* reaction Rh(EtCp)(cod)* → Rh(cyclo[CH2CH2CHCHCH2CHCHCH])(EtCp)* + H* on Rh(211), cod: 1,5-cyclooctadiene: rev-vdW-DF2 abs(ν_imag) at the TS, rigid slab 921 cm⁻¹, net Bader charge of the adsorbate at the transition state -0.20 e, ΔZPE‡ (forward) -0.15 eV
* gaseous WF3Cl, name: chlorotrifluorotungsten: binary-encounter-Bethe (BEB) theory on G0W0 levels//ωB97X-D3(BJ) (remark: not checked against measurements; a ground state's spin is unsure) Maxwellian EII rate coefficient at kT_e = 2 eV 2.2e-16 m³/s, Maxwellian EII rate coefficient at kT_e = 3 eV 1.7e-15 m³/s, Maxwellian EII rate coefficient at kT_e = 5 eV 1.2e-14 m³/s, Maxwellian EII rate coefficient at kT_e = 10 eV 6.5e-14 m³/s